Calculated properties

O-vacancy defect in an a-In-W-O film composition of In:W = 14:1 (atomic), 18 sampled sites that can trap electrons, Fermi level at the conduction band minimum; r2SCAN meta-GGA (remark: a learned potential made the glass; not checked against measurements; single trapped electrons weren't searched, and may be lower in hybrids); share of sites whose stable charge is +2: 94 %; share of sites whose stable charge is 0: 6 %